DFT (r2SCAN) run on Hf2ZrS6 (space group Cm), +2% uniaxial strain along [100], other dimensions held finished: E(ε) − E(0) = 3.728 meV/atom, uniaxial stress σ (positive in tension) = 2.586 GPa
EAM (force field) run on AuPd₃ (space group #139), -1.5% biaxial strain in the (100) plane finished: E(ε) − E(0) = 2.840 meV/atom, mean biaxial stress (tension positive) = -2.088 GPa
MS0 run on CuLuO₂ (space group #194), -1% biaxial strain in the (10-10) plane finished: E(ε) − E(0) = 4.489 meV/atom, mean biaxial stress (tension positive) = -2.660 GPa
PET-MAD-S 1.6+D3(BJ) (machine-learned potential) run on SnCuLa₃Se₇ (space group #173), -1.5% uniaxial strain along [11-20] finished: E(ε) − E(0) = 1.071 meV/atom, uniaxial stress σ (positive in tension) = -0.864 GPa
PBEsol+D3(BJ) run on chalcopyrite copper gallium telluride (space group #122), +3% uniaxial strain along [110] finished: E(ε) − E(0) = 5.134 meV/atom, uniaxial stress σ (positive in tension) = 2.119 GPa
DFT (PBEsol) run on AlB₃P₄ (space group #8), +1.6% biaxial strain in the (010) plane finished: E(ε) − E(0) = 7.237 meV/atom, mean biaxial stress (tension positive) = 5.248 GPa
DFT (r2SCAN) run on marcasite-type ruthenium diarsenide (space group #58), +2% uniaxial strain along [001] finished: E(ε) − E(0) = 4.473 meV/atom, uniaxial stress σ (positive in tension) = 4.274 GPa
r2SCAN+D3(BJ) run on CdO (space group Fm-3m), -2.4% uniaxial strain along [001], other dimensions held finished: E(ε) − E(0) = 5.968 meV/atom, uniaxial stress σ (positive in tension) = -6.460 GPa
DFT (r2SCAN) run on SrO₃ (space group #41), +3% shear strain between [100] and [010] finished: E(ε) − E(0) = 1.304 meV/atom, shear stress = 0.978 GPa
optB88-vdW run on gahnite (zinc aluminate), -1% biaxial strain in the (110) plane finished: E(ε) − E(0) = 2.358 meV/atom, mean biaxial stress (tension positive) = -3.949 GPa
PET-OMat-S (machine-learned potential) run on MgO₂ (magnesium peroxide) (space group #205), -1% biaxial strain in the (001) plane finished: E(ε) − E(0) = 1.446 meV/atom, mean biaxial stress (tension positive) = -2.378 GPa
DFT (r2SCAN) run on HgCs₂ClBr₃ (space group #71), -0.5% biaxial strain in the (100) plane finished: E(ε) − E(0) = 0.198 meV/atom, mean biaxial stress (tension positive) = -0.166 GPa
vdW-DF3-opt2 run on LaSe₂ (lanthanum diselenide) (space group #71), +2.25% biaxial strain in the (010) plane, other dimensions held finished: E(ε) − E(0) = 8.847 meV/atom, mean biaxial stress (tension positive) = 2.140 GPa
DFT (PBEsol) run on Na3InP2 (space group Ibam), -3% biaxial strain in the (001) plane, other dimensions held finished: E(ε) − E(0) = 7.362 meV/atom, mean biaxial stress (tension positive) = -1.677 GPa
DFT (PBEsol) run on BeCaBaSb₂ (space group #36), +1.6% biaxial strain in the (100) plane, other dimensions held finished: E(ε) − E(0) = 4.055 meV/atom, mean biaxial stress (tension positive) = 1.358 GPa
DFT (LDA) run on SrRu2O6 (space group P-31m), -1.5% biaxial strain in the (0001) plane finished: E(ε) − E(0) = 4.844 meV/atom, mean biaxial stress (tension positive) = -3.810 GPa